Relaxed structures from a DFT study of Ag on Zn's site in MgZn3Se4 (P-43m)

They can include metastable forms and reference structures, such as a clean host or a free molecule. Learned potentials proposed many of the starting structures, and made any amorphous part.

A periodic cell (AgMg6Se24Zn17, charge -1), relaxed in r2SCAN:
48
Lattice="-5.7376 -5.7376 5.7376 -5.7376 5.7376 5.7376 -5.7376 0 -11.4751" pbc="T T T"
Zn -8.636 -0.036 -8.568
Se -10.029 -1.499 -7.171
Se -7.312 1.38 -7.132
Zn -8.576 -2.902 -5.735
Mg -5.752 0.002 -5.743
Zn -8.641 2.833 -5.742
Se -9.902 -4.357 -4.343
Se -7.193 -1.474 -4.256
Se -10.021 1.459 -4.242
Ag -11.477 -2.866 -2.871
Zn -5.746 -2.869 -2.856
Zn -2.869 -0.003 -2.869
Zn -11.476 2.865 -2.869
Zn -8.584 0.002 -2.844
Se -7.204 -4.28 -1.47
Se -4.272 -1.464 -1.461
Se -12.931 1.461 -1.495
Se -7.174 1.498 -1.472
Se -10 4.271 -1.472
Se -9.902 -1.384 -1.381
Zn -8.576 -2.842 0
Mg -17.201 0.003 0.008
Mg -11.46 0.006 -0.007
Mg -5.745 0.006 0.006
Zn -8.607 2.867 -0.01
Se -12.925 -1.502 1.435
Se -9.985 -4.272 1.454
Se -7.189 -1.456 1.501
Se -1.478 -1.467 1.472
Se -10.008 1.491 1.48
Se -4.273 1.456 1.47
Se -7.206 4.274 1.462
Zn -11.462 -2.869 2.835
Zn -14.315 -0.036 2.83
Zn -5.753 -2.866 2.902
Zn -8.61 0.011 2.87
Zn -5.73 2.868 2.855
Se -10.03 -1.457 4.239
Se -7.228 -4.271 4.283
Se -7.209 1.491 4.257
Se -4.286 4.265 4.256
Zn -8.639 -2.843 5.735
Mg -11.472 0.008 5.734
Mg -5.758 0.007 5.746
Zn -8.608 2.867 5.746
Se -7.315 -1.384 7.119
Se -10.041 1.499 7.21
Zn -8.631 0.004 8.581

A periodic cell (AgMg6Se24Zn17, charge +1), relaxed in r2SCAN with forces of up to 0.11 eV/Å left:
48
Lattice="-5.7376 -5.7376 5.7376 -5.7376 5.7376 5.7376 -5.7376 0 -11.4751" pbc="T T T"
Se -7.21 -1.42 -9.98
Se -9.98 -1.462 -7.204
Se -7.358 1.555 -7.116
Zn -8.491 -2.84 -5.825
Mg -5.72 0.085 -5.778
Mg -11.507 -5.651 -5.696
Mg -11.49 -0.058 -5.72
Zn -8.745 2.903 -5.643
Se -9.887 -4.181 -4.346
Se -7.15 -1.447 -4.31
Se -10.068 1.418 -4.214
Ag -11.499 -2.826 -2.862
Zn -8.583 -0.053 -2.892
Zn -2.876 -0.035 -2.872
Zn -11.485 2.902 -2.865
Zn -5.771 2.854 -2.901
Se -7.158 -4.262 -1.47
Se -4.264 -1.484 -1.454
Se -12.904 1.418 -1.519
Se -7.236 1.462 -1.492
Se -10.015 4.319 -1.492
Se -9.87 -1.522 -1.37
Mg -11.475 -0.044 -0.004
Mg -5.763 -0.011 -0.022
Zn -8.626 2.879 -0.029
Zn -8.497 -2.927 0.089
Se -9.996 1.45 1.439
Se -9.996 -4.269 1.484
Se -12.99 -1.459 1.469
Se -7.165 -1.467 1.514
Se -4.332 1.469 1.465
Se -7.221 4.249 1.458
Zn -11.437 2.868 2.849
Zn -5.717 -2.887 2.893
Zn -8.613 -0.008 2.871
Zn -14.326 0.059 2.883
Zn -2.903 0.052 2.857
Zn -5.784 2.858 2.889
Se -7.231 -4.27 4.25
Se -10.067 -1.465 4.227
Se -7.225 1.443 4.304
Se -4.346 4.291 4.312
Zn -8.733 -2.931 5.641
Mg -11.472 -0.005 5.759
Zn -8.596 2.877 5.765
Se -7.366 -1.533 7.113
Se -9.988 1.46 7.226
Zn -8.649 -0.054 8.629

A periodic cell (AgMg6Se24Zn17, charge +1, atomic moments summing to 1.4 μB), relaxed in r2SCAN:
48
Lattice="-5.7376 -5.7376 5.7376 -5.7376 5.7376 5.7376 -5.7376 0 -11.4751" pbc="T T T"
Se -10.018 -1.49 -7.186
Se -7.373 1.446 -7.158
Zn -8.524 -2.848 -5.783
Mg -5.713 0.043 -5.773
Mg -11.499 -5.693 -5.7
Mg -11.478 -0.023 -5.717
Zn -8.695 2.886 -5.692
Se -9.842 -4.291 -4.313
Se -7.168 -1.444 -4.294
Se -10.042 1.458 -4.242
Ag -11.477 -2.924 -2.872
Zn -8.547 0.034 -2.909
Zn -2.869 -0.006 -2.868
Zn -11.479 2.892 -2.867
Se -7.165 -4.275 -1.475
Se -4.262 -1.471 -1.474
Se -12.917 1.46 -1.494
Se -7.201 1.488 -1.476
Se -9.998 4.282 -1.478
Se -9.871 -1.441 -1.442
Zn -8.537 -2.917 0.028
Mg -11.48 -0.02 -0.017
Mg -5.748 -0.007 -0.019
Zn -8.612 2.87 -0.003
Se -12.935 -1.497 1.449
Se -9.995 -4.261 1.464
Se -7.201 -1.461 1.478
Se -1.479 -1.456 1.476
Se -10.001 1.453 1.452
Se -4.312 1.462 1.473
Se -7.215 4.265 1.476
Zn -2.935 -0.036 2.839
Zn -11.464 -2.876 2.857
Zn -5.75 -2.873 2.879
Zn -14.273 -0.04 2.894
Zn -8.609 -0.003 2.87
Zn -11.455 2.872 2.853
Zn -5.757 2.872 2.883
Se -7.218 -4.258 4.274
Se -10.02 -1.463 4.26
Se -7.21 1.453 4.285
Se -4.311 4.294 4.296
Zn -8.676 -2.914 5.708
Zn -8.602 2.87 5.735
Mg -11.469 -0.006 5.759
Se -7.35 -1.443 7.187
Se -10.017 1.493 7.212
Zn -8.671 0.036 8.644

A periodic cell (AgMg6Se24Zn17, atomic moments summing to 0.7 μB), relaxed in r2SCAN with forces of up to 0.10 eV/Å left:
48
Lattice="-5.7376 -5.7376 5.7376 -5.7376 5.7376 5.7376 -5.7376 0 -11.4751" pbc="T T T"
Se -7.206 -1.438 -9.992
Se -9.994 -1.476 -7.193
Se -7.329 1.482 -7.122
Zn -8.521 -2.872 -5.798
Mg -5.729 0.051 -5.762
Mg -11.482 -5.685 -5.714
Zn -8.7 2.869 -5.681
Se -9.887 -4.256 -4.351
Se -7.167 -1.461 -4.293
Se -10.043 1.429 -4.225
Ag -11.477 -2.882 -2.868
Zn -8.585 -0.042 -2.868
Zn -2.869 -0.023 -2.868
Zn -11.475 2.884 -2.869
Zn -5.75 2.859 -2.898
Se -7.18 -4.267 -1.462
Se -4.27 -1.473 -1.457
Se -12.908 1.432 -1.513
Se -7.212 1.473 -1.485
Se -10.005 4.303 -1.485
Se -9.897 -1.481 -1.381
Mg -11.464 -0.032 -0.012
Mg -5.752 0.003 -0.008
Zn -8.617 2.875 -0.021
Zn -8.533 -2.883 0.061
Se -9.99 -4.273 1.475
Se -12.96 -1.478 1.455
Se -7.171 -1.455 1.511
Se -10.006 1.469 1.452
Se -4.296 1.468 1.465
Se -7.21 4.261 1.459
Zn -5.729 -2.877 2.896
Zn -14.315 0.024 2.858
Zn -8.611 0.011 2.869
Zn -2.893 0.019 2.876
Zn -11.463 2.866 2.864
Zn -5.754 2.863 2.875
Se -10.05 -1.455 4.23
Se -7.225 -4.272 4.263
Se -7.21 1.466 4.287
Se -4.312 4.279 4.289
Zn -8.685 -2.884 5.676
Mg -11.466 0.005 5.751
Mg -5.753 -0.035 5.753
Zn -8.597 2.878 5.754
Se -7.323 -1.484 7.123
Se -10.002 1.478 7.221
Zn -8.628 -0.033 8.603

A periodic cell (AgMg6Se24Zn17, atomic moments summing to 0.7 μB), relaxed in r2SCAN:
48
Lattice="-5.7376 -5.7376 5.7376 -5.7376 5.7376 5.7376 -5.7376 0 -11.4751" pbc="T T T"
Se -7.291 1.372 -7.226
Mg -5.693 0.006 -5.8
Zn -8.604 2.849 -5.787
Zn -8.553 -2.862 -5.737
Mg -11.471 0.002 -5.72
Mg -11.469 5.734 -5.719
Se -9.834 -4.403 -4.317
Se -7.147 -1.45 -4.298
Se -9.99 1.479 -4.283
Ag -11.472 -2.897 -3.007
Zn -2.849 -0.004 -2.882
Zn -8.52 0.054 -2.911
Zn -11.454 2.879 -2.89
Se -4.251 -1.472 -1.498
Se -9.88 -1.398 -1.516
Se -12.92 1.484 -1.49
Se -7.144 1.504 -1.494
Se -9.951 4.256 -1.5
Zn -8.56 -2.86 -0.063
Mg -11.433 -0.008 -0.065
Mg -5.724 -0.007 -0.029
Zn -8.574 2.866 -0.012
Se -9.947 -4.276 1.411
Se -12.864 -1.527 1.394
Se -7.199 -1.459 1.45
Se -9.982 1.462 1.437
Se -4.279 1.449 1.464
Se -7.183 4.27 1.462
Zn -11.399 -2.889 2.817
Zn -14.213 -0.095 2.845
Zn -11.452 2.861 2.837
Zn -5.77 -2.872 2.866
Zn -2.933 -0.072 2.871
Zn -8.592 0.003 2.85
Zn -5.727 2.863 2.861
Se -9.984 -1.47 4.242
Se -12.89 1.451 4.244
Se -7.206 -4.27 4.281
Se -4.306 -1.516 4.298
Se -7.195 1.462 4.259
Zn -8.624 -2.877 5.743
Mg -11.443 -0.009 5.728
Zn -8.592 2.872 5.714
Se -7.35 -1.354 7.182
Se -10.034 1.516 7.185
Se -7.215 4.261 7.203
Zn -8.681 0.084 8.626
Se -10.014 -1.462 9.998

A periodic cell (AgMg12Se48Zn35, charge -1), relaxed in r2SCAN:
96
Lattice="5.7376 11.4751 5.7376 5.7376 5.7376 -11.4751 -5.7376 11.4751 -5.7376" pbc="T T T"
Zn -0.003 14.361 -14.345
Zn 2.899 22.962 -14.308
Se 1.472 15.756 -12.95
Se 4.263 12.947 -12.945
Zn 2.857 8.631 -11.477
Mg 5.72 11.464 -11.464
Zn 2.859 14.347 -11.486
Mg -0.021 17.221 -11.485
Zn 2.895 20.11 -11.463
Mg 5.739 22.958 -11.468
Se 4.165 10.083 -10.079
Se 1.447 12.968 -10.023
Se -1.476 15.741 -9.999
Se 4.271 15.737 -10.007
Se 1.477 18.683 -10.017
Se 7.209 18.671 -10
Se 4.293 21.494 -9.98
Zn 2.843 5.731 -8.57
Zn 0.012 8.601 -8.608
Ag 5.747 8.617 -8.608
Zn -2.86 11.471 -8.608
Zn 2.846 11.48 -8.633
Zn -0.003 14.346 -8.622
Zn 5.736 14.326 -8.607
Zn 2.864 17.209 -8.618
Zn 5.734 20.076 -8.607
Zn 8.599 22.947 -8.6
Zn 2.868 22.957 -8.61
Se 1.471 10 -7.204
Se -1.437 12.936 -7.232
Se 4.265 12.932 -7.207
Se 1.47 15.741 -7.211
Se 7.204 15.737 -7.208
Se 4.274 18.666 -7.21
Se 10.005 18.679 -7.197
Se 1.471 21.479 -7.211
Se 7.183 21.48 -7.225
Se 4.266 24.428 -7.205
Se 4.168 7.132 -7.132
Se 7.319 10.087 -7.125
Zn 2.878 20.074 -5.751
Zn 2.861 2.869 -5.73
Mg -0.004 5.734 -5.728
Zn -2.864 8.607 -5.745
Zn 2.852 8.571 -5.727
Mg -5.716 11.477 -5.726
Mg 0.002 11.466 -5.743
Mg 5.759 11.464 -5.744
Zn -2.846 14.309 -5.742
Zn 2.872 14.334 -5.746
Zn 8.608 14.347 -5.727
Mg 0.002 17.206 -5.74
Mg 5.74 17.203 -5.733
Mg 5.739 22.953 -5.744
Se -1.442 9.98 -4.276
Se 4.263 10.004 -4.276
Se -4.164 12.864 -4.346
Se 1.467 12.942 -4.271
Se 7.199 12.955 -4.258
Se -1.461 15.748 -4.27
Se 4.264 15.735 -4.267
Se 9.995 15.757 -4.259
Se 1.474 18.681 -4.281
Se 7.202 18.674 -4.275
Se 4.273 21.474 -4.279
Se 1.447 7.188 -4.237
Zn -0.002 2.868 -2.855
Zn 2.861 5.723 -2.86
Zn -0.007 8.59 -2.865
Zn 5.74 8.604 -2.887
Zn -2.848 11.466 -2.896
Zn 2.863 11.459 -2.875
Zn -0.008 14.341 -2.869
Zn 5.721 14.329 -2.859
Zn 2.863 17.206 -2.872
Zn 0.017 20.086 -2.875
Se 1.474 4.258 -1.456
Se 4.277 7.206 -1.472
Se 1.466 9.997 -1.467
Se -1.46 12.939 -1.462
Se 4.254 12.93 -1.463
Se 1.465 15.747 -1.465
Se 7.169 15.714 -1.455
Se -1.434 18.716 -1.457
Se 4.269 18.672 -1.474
Se 1.479 21.477 -1.485
Zn 2.866 8.594 0
Mg 0.002 11.471 0.001
Mg 5.741 11.472 -0.003
Zn 2.86 14.34 0.001
Se 1.478 7.195 1.473
Se 4.274 10.003 1.462
Se 7.201 12.938 1.475
Se 4.26 15.738 1.473
Se 1.472 18.691 1.47
Zn 2.882 11.469 2.88

A periodic cell (AgMg12Se48Zn35, charge +1, atomic moments summing to 1.4 μB), relaxed in r2SCAN:
96
Lattice="5.7376 11.4751 5.7376 5.7376 5.7376 -11.4751 -5.7376 11.4751 -5.7376" pbc="T T T"
Se 1.465 15.756 -12.959
Se 4.258 12.93 -12.936
Mg 5.722 5.765 -11.46
Mg 5.726 11.462 -11.453
Zn 2.858 14.352 -11.486
Mg 0.008 17.225 -11.479
Zn 2.933 20.081 -11.441
Se 4.144 10.031 -10.065
Se 7.21 12.929 -9.996
Se 1.436 12.975 -10.021
Se 4.266 15.736 -10.014
Se -1.492 15.757 -10.017
Se 1.478 18.689 -10.019
Se 7.21 18.682 -9.997
Se 4.292 21.497 -9.984
Se 7.202 24.436 -10.003
Ag 5.74 8.623 -8.613
Zn 2.822 11.502 -8.625
Zn 5.729 14.334 -8.613
Zn -0.006 14.385 -8.625
Zn 2.869 17.21 -8.621
Zn 8.601 17.207 -8.6
Zn 5.728 20.07 -8.606
Zn 8.585 22.947 -8.605
Zn 2.86 22.952 -8.611
Zn 5.721 25.828 -8.613
Se 1.45 10.01 -7.219
Se 4.266 12.923 -7.222
Se -1.462 12.957 -7.23
Se 1.474 15.748 -7.215
Se 7.192 15.74 -7.21
Se 4.256 18.678 -7.214
Se 9.993 18.691 -7.199
Se 1.462 21.48 -7.219
Se 7.165 21.491 -7.227
Se 4.254 24.433 -7.21
Se 4.164 7.158 -7.147
Se 7.328 10.025 -7.139
Mg 5.732 11.455 -5.757
Zn 2.87 14.333 -5.754
Zn -2.821 14.388 -5.761
Zn 2.862 20.084 -5.75
Zn 8.541 20.087 -5.779
Zn 2.814 8.628 -5.714
Mg -0.009 11.491 -5.738
Zn 8.589 14.352 -5.741
Mg 0.02 17.23 -5.743
Mg 5.715 17.207 -5.747
Mg 5.716 22.958 -5.742
Se 1.444 7.194 -4.255
Se -1.456 9.99 -4.272
Se 4.261 9.995 -4.28
Se -4.146 12.903 -4.314
Se 1.472 12.942 -4.276
Se 7.197 12.941 -4.278
Se 4.255 15.736 -4.275
Se -1.447 15.756 -4.259
Se 9.986 15.76 -4.264
Se 1.47 18.699 -4.263
Se 7.175 18.687 -4.275
Se 4.251 21.49 -4.274
Zn 2.86 5.737 -2.863
Zn -0.013 8.598 -2.85
Zn 5.737 8.601 -2.881
Zn 2.86 11.466 -2.875
Zn 0.02 14.346 -2.864
Zn 5.712 14.335 -2.878
Zn -2.83 17.237 -2.862
Zn 2.856 17.211 -2.876
Zn 8.547 17.201 -2.881
Zn 0.011 20.11 -2.865
Zn 5.704 20.086 -2.872
Zn 2.857 22.962 -2.88
Zn -2.812 11.463 -2.845
Se 1.46 4.269 -1.46
Se 4.27 7.2 -1.476
Se 1.474 9.987 -1.472
Se -1.432 12.94 -1.453
Se 4.256 12.934 -1.472
Se 1.472 15.748 -1.466
Se 7.179 15.727 -1.47
Se -1.448 18.709 -1.451
Se 4.252 18.68 -1.471
Se 1.471 21.507 -1.457
Zn 2.871 8.594 -0.002
Mg 0.027 11.459 0.015
Mg 5.729 11.468 -0.006
Zn 2.861 14.341 -0.004
Zn 8.591 14.338 0.002
Mg 0.01 17.216 0.004
Mg 5.711 17.21 0
Zn 2.858 20.085 -0.005
Se 4.262 10.005 1.475
Se 7.185 12.947 1.467
Se 4.251 15.743 1.476
Zn 5.723 14.35 2.869

A periodic cell (AgMg12Se48Zn35, atomic moments summing to 0.7 μB), relaxed in r2SCAN:
96
Lattice="5.7376 11.4751 5.7376 5.7376 5.7376 -11.4751 -5.7376 11.4751 -5.7376" pbc="T T T"
Zn 0.006 14.379 -14.334
Se 1.477 15.79 -12.952
Se 4.256 12.946 -12.936
Mg 5.745 5.782 -11.464
Mg -0.008 11.484 -11.477
Mg 5.726 11.456 -11.472
Zn 2.855 14.357 -11.49
Mg -0.007 17.253 -11.486
Zn 2.927 20.079 -11.42
Se 4.162 10.032 -10.091
Se 7.211 12.917 -9.999
Se 1.462 12.962 -10.023
Se 4.272 15.732 -10.009
Se -1.47 15.768 -10.016
Se 1.48 18.684 -10
Se 7.207 18.682 -10.003
Se 4.298 21.501 -9.973
Se 7.205 24.447 -10
Zn 2.836 5.764 -8.59
Ag 5.749 8.606 -8.603
Zn -2.868 11.49 -8.615
Zn 2.852 11.47 -8.627
Zn 5.734 14.322 -8.61
Zn 0.012 14.368 -8.639
Zn 2.874 17.2 -8.614
Zn 0.003 20.081 -8.607
Zn 5.73 20.069 -8.603
Zn 2.878 22.97 -8.597
Zn 8.591 22.955 -8.604
Se -1.429 12.953 -7.253
Se 1.453 10.019 -7.207
Se 4.273 12.916 -7.213
Se 1.48 15.739 -7.212
Se 7.201 15.738 -7.211
Se 4.266 18.67 -7.207
Se 9.994 18.691 -7.212
Se 1.475 21.488 -7.211
Se 7.168 21.493 -7.233
Se 4.272 24.449 -7.2
Se 4.145 7.206 -7.108
Se 7.333 10.033 -7.113
Zn 2.877 14.325 -5.75
Zn -2.797 14.369 -5.788
Zn 8.553 20.091 -5.78
Zn 2.865 2.885 -5.729
Mg -0.014 5.745 -5.732
Zn -2.873 8.621 -5.743
Zn 2.8 8.632 -5.678
Mg -0.007 11.492 -5.743
Mg 5.747 11.453 -5.737
Zn 8.617 14.375 -5.72
Mg 0.021 17.22 -5.744
Mg 5.731 17.201 -5.737
Zn 2.874 20.082 -5.746
Se -4.136 12.942 -4.36
Se -1.462 10.012 -4.273
Se 4.261 10.01 -4.257
Se 1.473 12.941 -4.268
Se 7.21 12.955 -4.268
Se 4.261 15.734 -4.27
Se -1.444 15.761 -4.269
Se 1.472 18.695 -4.269
Se 7.184 18.691 -4.277
Se 4.264 21.489 -4.274
Se 1.422 7.209 -4.231
Se 10.008 15.788 -4.249
Zn -0.006 2.881 -2.868
Zn 2.859 5.745 -2.875
Zn -2.834 11.506 -2.876
Zn 2.864 11.473 -2.857
Zn 0.011 14.349 -2.869
Zn 5.724 14.337 -2.866
Zn 2.861 17.212 -2.874
Zn 0.013 20.104 -2.865
Zn 5.724 20.086 -2.867
Zn -0.027 8.616 -2.847
Zn -2.833 17.217 -2.848
Se 1.476 4.274 -1.471
Se 4.274 7.2 -1.473
Se 1.469 9.996 -1.46
Se 4.261 12.944 -1.459
Se -1.439 12.951 -1.451
Se 7.187 15.743 -1.464
Se 1.467 15.753 -1.465
Se 4.258 18.683 -1.47
Se 1.471 21.507 -1.466
Se -1.448 18.713 -1.45
Zn 2.865 8.585 0.001
Mg 0.013 11.465 0.011
Mg 5.737 11.472 0.001
Zn 2.86 14.351 0.003
Mg 0.01 17.225 0.011
Se 4.266 10 1.466
Se 7.197 12.953 1.466
Se 4.256 15.752 1.475
Zn 2.869 11.469 2.866

A periodic cell (AgMg6Se24Zn17, charge +1, net moment 2 μB), relaxed in HSE06:
48
Lattice="-5.7376 -5.7376 5.7376 -5.7376 5.7376 5.7376 -5.7376 0 -11.4751" pbc="T T T"
Se -7.212 -1.447 -9.998
Se -10.024 -1.488 -7.183
Se -7.369 1.459 -7.17
Zn -8.52 -2.841 -5.784
Mg -5.708 0.048 -5.778
Mg -11.504 -5.687 -5.694
Mg -11.473 -0.028 -5.712
Zn -8.698 2.898 -5.691
Se -9.844 -4.278 -4.3
Se -7.155 -1.439 -4.308
Se -10.041 1.45 -4.247
Ag -11.477 -2.929 -2.874
Zn -8.536 0.034 -2.921
Zn -2.868 -0.016 -2.868
Zn -11.477 2.894 -2.869
Se -7.153 -4.277 -1.471
Se -4.271 -1.47 -1.468
Se -9.875 -1.45 -1.459
Se -12.913 1.453 -1.492
Se -7.2 1.483 -1.47
Se -10.003 4.289 -1.477
Zn -8.533 -2.923 0.027
Mg -11.486 -0.025 -0.021
Mg -5.751 -0.01 -0.02
Zn -8.613 2.877 -0.002
Se -12.928 -1.494 1.448
Se -10.007 1.443 1.436
Se -9.992 -4.269 1.461
Se -7.201 -1.458 1.474
Se -4.324 1.461 1.468
Se -7.205 4.265 1.469
Zn -2.944 -0.033 2.834
Zn -11.449 2.871 2.847
Zn -11.458 -2.879 2.859
Zn -5.756 -2.877 2.877
Zn -14.267 -0.036 2.901
Zn -8.609 0.004 2.869
Zn -5.765 2.869 2.89
Se -7.221 -4.266 4.279
Se -10.019 -1.458 4.263
Se -7.208 1.441 4.301
Se -4.326 4.3 4.306
Zn -8.68 -2.917 5.709
Zn -8.601 2.877 5.737
Mg -11.467 -0.01 5.759
Se -7.346 -1.451 7.205
Se -10.018 1.487 7.206
Zn -8.683 0.039 8.656

A periodic cell (AgMg6Se24Zn17, charge -1), relaxed in HSE06:
48
Lattice="-5.7376 -5.7376 5.7376 -5.7376 5.7376 5.7376 -5.7376 0 -11.4751" pbc="T T T"
Zn -8.635 -0.025 -8.564
Se -10.031 -1.498 -7.166
Se -7.29 1.383 -7.139
Zn -8.583 -2.907 -5.729
Mg -5.753 0.001 -5.746
Zn -8.632 2.828 -5.748
Se -9.924 -4.354 -4.336
Se -7.193 -1.472 -4.261
Se -10.026 1.456 -4.249
Ag -11.476 -2.867 -2.871
Zn -5.748 -2.868 -2.855
Zn -2.869 -0.003 -2.869
Zn -11.476 2.868 -2.869
Zn -8.587 0.005 -2.846
Se -7.204 -4.282 -1.461
Se -4.276 -1.459 -1.456
Se -12.928 1.457 -1.49
Se -7.168 1.498 -1.47
Se -10.004 4.283 -1.474
Se -9.916 -1.39 -1.391
Zn -8.585 -2.841 0.002
Mg -17.201 0.002 0.011
Mg -11.461 0 -0.011
Mg -5.746 0.006 0.006
Zn -8.611 2.873 -0.014
Se -9.989 -4.286 1.445
Se -12.923 -1.499 1.429
Se -7.184 -1.456 1.499
Se -1.474 -1.455 1.475
Se -10.015 1.486 1.472
Se -4.273 1.455 1.461
Se -7.202 4.276 1.457
Zn -11.458 -2.872 2.826
Zn -14.317 -0.026 2.826
Zn -5.758 -2.871 2.911
Zn -8.609 0.015 2.869
Zn -5.728 2.869 2.854
Se -10.034 -1.455 4.24
Se -7.226 -4.285 4.293
Se -7.2 1.487 4.265
Se -4.286 4.266 4.264
Zn -8.631 -2.841 5.734
Mg -11.471 0.006 5.735
Mg -5.757 0 5.75
Zn -8.604 2.873 5.75
Se -7.301 -1.39 7.129
Se -10.046 1.499 7.208
Zn -8.629 0.004 8.584

A periodic cell (AgMg6Se24Zn17, net moment 1 μB), relaxed in HSE06:
48
Lattice="-5.7376 -5.7376 5.7376 -5.7376 5.7376 5.7376 -5.7376 0 -11.4751" pbc="T T T"
Se -7.204 -1.44 -9.995
Se -9.991 -1.47 -7.191
Se -7.334 1.481 -7.116
Zn -8.516 -2.867 -5.794
Mg -5.723 0.043 -5.759
Mg -11.486 -5.698 -5.721
Mg -11.486 -0.039 -5.723
Zn -8.703 2.885 -5.675
Se -9.893 -4.265 -4.37
Se -7.165 -1.451 -4.293
Se -10.043 1.426 -4.232
Ag -11.477 -2.873 -2.866
Zn -8.585 -0.035 -2.862
Zn -2.871 -0.019 -2.871
Zn -11.475 2.881 -2.869
Zn -5.753 2.863 -2.896
Se -7.173 -4.269 -1.463
Se -4.269 -1.468 -1.453
Se -12.902 1.428 -1.505
Se -7.209 1.472 -1.476
Se -10.009 4.299 -1.483
Se -9.896 -1.471 -1.364
Mg -11.461 -0.028 -0.001
Mg -5.756 -0.007 -0.009
Zn -8.616 2.879 -0.018
Zn -8.529 -2.885 0.061
Se -9.993 -4.271 1.473
Se -12.958 -1.469 1.458
Se -7.169 -1.456 1.513
Se -10.008 1.471 1.453
Se -4.308 1.461 1.458
Se -7.206 4.267 1.458
Zn -5.723 -2.874 2.896
Zn -14.322 0.026 2.862
Zn -8.608 0.012 2.869
Zn -2.896 0.017 2.865
Zn -11.459 2.874 2.864
Zn -5.76 2.863 2.874
Se -10.046 -1.453 4.231
Se -7.22 -4.275 4.261
Se -7.205 1.458 4.297
Se -4.318 4.278 4.286
Zn -8.691 -2.899 5.67
Mg -11.469 -0.001 5.746
Zn -8.598 2.878 5.755
Se -7.334 -1.487 7.118
Se -10.006 1.468 7.214
Zn -8.632 -0.027 8.612

A periodic cell (AgMg6Se24Zn17, charge +1), relaxed in HSE06:
48
Lattice="-5.7376 -5.7376 5.7376 -5.7376 5.7376 5.7376 -5.7376 0 -11.4751" pbc="T T T"
Se -7.208 -1.419 -9.981
Se -9.975 -1.455 -7.202
Se -7.358 1.565 -7.103
Zn -8.474 -2.829 -5.837
Mg -5.715 0.078 -5.771
Zn -8.759 2.916 -5.634
Se -9.879 -4.172 -4.367
Se -7.15 -1.441 -4.31
Se -10.073 1.407 -4.22
Ag -11.487 -2.829 -2.864
Zn -8.586 -0.053 -2.892
Zn -2.875 -0.032 -2.87
Zn -11.485 2.899 -2.866
Zn -5.779 2.857 -2.894
Se -7.153 -4.263 -1.463
Se -4.267 -1.478 -1.454
Se -12.896 1.408 -1.514
Se -7.238 1.451 -1.483
Se -10.021 4.318 -1.49
Se -9.871 -1.541 -1.357
Mg -11.476 -0.051 -0.001
Mg -5.76 -0.014 -0.019
Zn -8.626 2.883 -0.026
Zn -8.488 -2.936 0.106
Se -10.003 1.446 1.43
Se -10.006 -4.269 1.487
Se -12.993 -1.451 1.47
Se -7.164 -1.46 1.513
Se -4.337 1.47 1.463
Se -7.22 4.258 1.457
Zn -2.902 0.056 2.847
Zn -11.434 2.869 2.849
Zn -5.713 -2.88 2.889
Zn -8.614 -0.001 2.87
Zn -14.327 0.061 2.894
Zn -5.791 2.862 2.889
Se -7.222 -4.269 4.249
Se -10.068 -1.46 4.224
Se -7.221 1.441 4.311
Se -4.347 4.296 4.31
Zn -8.743 -2.942 5.626
Mg -5.754 -0.059 5.746
Mg -5.776 -5.659 5.772
Mg -11.47 -0.012 5.758
Zn -8.596 2.882 5.762
Se -7.369 -1.549 7.102
Se -9.989 1.454 7.22
Zn -8.648 -0.05 8.631

A periodic cell (AgMg6Se24Zn17, charge +1), relaxed in HSE06:
48
Lattice="-5.7376 -5.7376 5.7376 -5.7376 5.7376 5.7376 -5.7376 0 -11.4751" pbc="T T T"
Se -7.216 -1.444 -9.99
Se -10.007 -1.483 -7.189
Se -7.385 1.488 -7.177
Zn -8.498 -2.829 -5.795
Mg -5.716 0.069 -5.789
Mg -11.516 -5.667 -5.683
Mg -11.486 -0.049 -5.715
Zn -8.733 2.911 -5.679
Se -9.847 -4.248 -4.29
Se -7.139 -1.435 -4.308
Se -10.052 1.435 -4.245
Ag -11.485 -2.859 -2.867
Zn -8.541 0.015 -2.925
Zn -2.876 -0.02 -2.868
Zn -11.483 2.888 -2.868
Zn -5.755 2.86 -2.883
Se -7.151 -4.273 -1.458
Se -4.265 -1.475 -1.462
Se -12.917 1.436 -1.493
Se -7.221 1.478 -1.48
Se -10.014 4.294 -1.482
Se -9.844 -1.471 -1.435
Mg -11.487 -0.048 -0.018
Mg -5.766 -0.013 -0.027
Zn -8.628 2.875 -0.014
Zn -8.512 -2.928 0.071
Se -10.014 1.438 1.432
Se -10.006 -4.266 1.468
Se -12.962 -1.485 1.455
Se -7.189 -1.453 1.496
Se -4.339 1.465 1.459
Se -7.226 4.261 1.465
Zn -2.949 -0.008 2.823
Zn -5.737 -2.876 2.882
Zn -14.279 -0.008 2.918
Zn -8.615 0.01 2.87
Zn -11.44 2.865 2.851
Zn -5.787 2.864 2.888
Se -10.044 -1.453 4.242
Se -7.223 -4.264 4.271
Se -7.215 1.439 4.306
Se -4.355 4.305 4.31
Zn -8.717 -2.924 5.667
Mg -11.465 -0.013 5.767
Zn -8.6 2.876 5.752
Se -7.386 -1.473 7.178
Se -10.011 1.481 7.218
Zn -8.689 0.016 8.659
